DFT results

- Mo₂Mn₃Co in No. 166: AM05 density of states within about 0.4 eV of the Fermi level 1.175 states/eV per atom
- B6As5Sb in Pm, Al substituting for B (site 6 of 6), 1 in 24: MS0 (remark: doubtful: it includes the strain energy of another functional's geometry) substitution energy 0.53 eV
- Al₃B₃P₄As₂ in No. 8, Ni_Al defect (site 1 of 3), 1 in 6: PET-OMat-S (machine-learned potential) substitution energy 0.34 eV
- ScTi₂Ga₄ in No. 139, (101) surface, 4.2 Å film: r²SCAN+SOC work function 4.41 eV
- Fr₂NaFeCl₆ in No. 225: r²SCAN lattice constant a 10.46 Å
- antiperovskite MgCo3C in Pm-3m, Pb substituting for Mg, 1 in 8: HSE03 spin polarisation near the Fermi level -39.60 %, largest spin moment on one atom 1.701 μB
- HfPt2NiSi4 in Pm, Au substituting for Pt (9-fold site), 1 in 8: PBEsol substitution energy 1.40 eV
- In₂Ga₂Al₃As₇ in No. 8, Sb_As defect (site 3 of 4), 1 in 14: CAM-B3LYP theoretical widest gap near the Fermi level 3.858 eV, theoretical gap between filled and empty levels 3.858 eV
- Hf₂Ta₂C₃N in No. 47, Vac_Hf⁰ defect (next to 4 C and 2 N), 32-atom cell, from the pure elements: r²SCAN defect formation energy 5.49 eV
- BaH₄O₂Br₂ in No. 15, S_O defect, 1 in 16: HSE06 substitution energy 3.19 eV
- Co2BiO6 in P-31m, (11-20) surface, 4.9 Å film: HSE06 net moment 0.33 μB per atom
- In₄Bi₂SeS₇ in No. 8: SevenNet-0 (machine-learned potential) volume 27.2 Å³ per atom